formula & case & theory & remark & energy of formation from CH4(g) and H2(g) [eV] & adsorption energy relative to that on the clean surface (positive = destabilized) [eV] \\
\hline
C2H5 on CH2CHCHCH2-precovered Mo(110) (1.8 CH2CHCHCH2/nm²) & 1.12 nm² cell & rev-vdW-DF2 & this method missed its lab check on clean surfaces; the layer has a lower arrangement that the search missed & 0.58 & 0.18 \\